a free-standing (201) film of 8 cation layers cut from antipolar orthorhombic (Pbca) Hf0.5Zr0.5O2, indexed on a 10.0 × 5.2 × 5.1 Å cell, Hf and Zr in alternate planes, with 3 H2O taken up on each face per 75 Å² cell by r2SCAN+rVV10 (remark: this method missed its lab check) → surface energy (mean of both faces, relative to the crystal and free H2O at 0 K) 0.68 J/m2, energy change from the bare film (per H2O taken up, negative if favorable) -1.861 eV
freestanding GeO$_{2}$ thin film with (110) surfaces and 4 cation layers derived from the orthorhombic α-PbO$_{2}$-type structure (Pbcn), indexed in a 4.3 × 5.3 × 4.8 Å basis, double-sided HF adsorption, 2 per side per 33 Å² cell by LDA on r2SCAN+rVV10 geometries (remark: not checked against measurements) → surface energy (mean of both faces, relative to the crystal and free HF at 0 K) -0.78 J/m2, energy relative to the bulk rutile (P42/mnm) phase and free HF at 0 K -107.8 meV per cation, energy of the crystal that it was cut from relative to the bulk rutile (P42/mnm) phase 91.3 meV per cation, energy change from the bare film (per HF taken up, negative if favorable) -2.361 eV
a free-standing (011) film of 8 cation layers cut from polar orthorhombic (Pca21) HfO2, polar axis c, with 4 H2O taken up on each face and 1 × (H⁺ taken off on the positive face and H⁺ added on the negative face) per 37 Å² cell by one-shot HSE06 on r2SCAN+rVV10 orbitals and geometries (remark: not checked against measurements) → surface energy (mean of both faces, relative to the crystal and free H2O at 0 K) -0.33 J/m2, energy relative to the bulk monoclinic (P21/c) phase and free H2O at 0 K -22.2 meV per cation
a free-standing (001) film of 6 cation layers cut from tetragonal (P42/nmc) ZrO2, indexed on a 3.6 × 3.6 × 5.2 Å cell, 2×1 cell, bare by PBEsol on r2SCAN+rVV10 geometries (remark: not checked against measurements; it may have no barrier to the lower form; only metastable) → surface energy (mean of both faces) 1.35 J/m2, energy relative to the bulk monoclinic (P21/c) phase 442.7 meV per cation, magnitude of the difference between its faces' vacuum levels 0.00 eV
a free-standing (101) film of 6 cation layers cut from rutile (P42/mnm) TiO2, 2×1 cell, with 1 × (3 O replaced by 2 N) on each face per 50 Å² cell by r2SCAN+rVV10 (remark: not checked against measurements) → surface energy (mean of both faces, relative to the crystal and free NH3 and H2O at 0 K) 2.55 J/m2, energy change from the bare film (per 3 O replaced by 2 N, taking up NH3 and giving off H2O, negative if favorable) 3.398 eV, magnitude of the difference between its faces' vacuum levels 0.00 eV, change in ionisation energy from the bare film (from the bulk band edge, mean of both faces) 0.51 eV